Calculated properties

GdMgTl2 (No. 123) | r²SCAN | mass per unit volume: 9.68 g cm⁻³ | ΔE vs. competing phases: -14 meV atom⁻¹ | atomisation energy per atom: 2.80 eV atom⁻¹ | DOS(EF): 0.35 per eV per atom
TaReO2(PO4)2 (P-1) | r²SCAN | mass per unit volume: 5.64 g cm⁻³ | ΔE vs. competing phases: 44 meV atom⁻¹ | atomisation energy per atom: 5.98 eV atom⁻¹
wurtzite manganese(II) oxide (No. 186) | r²SCAN | mass per unit volume: 4.58 g cm⁻³ | atomisation energy per atom: 4.94 eV atom⁻¹ [observed: MnO (Fm-3m): density = 5.39 g/cm³ (single crystal, 298 K); MnO (cubic, Fm-3m): cohesive energy = 4.76 eV per atom (atomization enthalpy at 298 K, thermochemical cycle)]
Cu4FeS10 (C2/m) | GGA-PBE | mass per unit volume: 4.31 g cm⁻³ | ΔE vs. competing phases: 73 meV atom⁻¹ | atomisation energy per atom: 3.45 eV atom⁻¹ | DOS(EF): 0.53 per eV per atom
Tl2AgGaF6 (No. 146) | r²SCAN | mass per unit volume: 6.99 g cm⁻³ | ΔE vs. competing phases: 49 meV atom⁻¹ | atomisation energy per atom: 3.70 eV atom⁻¹
mullite-type Bi2Fe2Al2O9 | r²SCAN | mass per unit volume: 6.22 g cm⁻³ | ΔE vs. competing phases: 32 meV atom⁻¹ | atomisation energy per atom: 5.19 eV atom⁻¹
PrRhIn (P-62m), no spin | GGA-PBE | mass per unit volume: 8.57 g cm⁻³ | DOS(EF): 0.80 per eV per atom
Pb3CdO4Br2 (No. 119) | r²SCAN+rVV10 | mass per unit volume: 7.43 g cm⁻³ | ΔE vs. competing phases: 138 meV atom⁻¹ | atomisation energy per atom: 3.56 eV atom⁻¹